Simulation summary

crystal	symmetry	case	functional	remark	result
ordered ZnSiSb0.5P0.5As	C2, #5	-	DFT (PBEsol)	-	volume 22 Å³ per atom
NiMo2W2	P1, #1	(001) plane strained biaxially by +1.5%	r2SCAN meta-GGA	-	density of states within about 0.2 eV of the Fermi level 0.922 states/eV per atom; energy relative to the unstrained cell 5.520 meV/atom; mean in-plane stress, positive in tension 4.145 GPa
C3S8	P-1, #2	under an applied pressure of 3 GPa	MACE-MPA-0+D3(BJ) (machine-learned potential)	without LO-TO splitting	highest zone-center phonon frequency 1417 cm⁻¹
spinel cadmium indate	Fd-3m, #227	under an applied pressure of 4 GPa	HSE06 hybrid DFT	-	mean electron effective mass 0.23 electron masses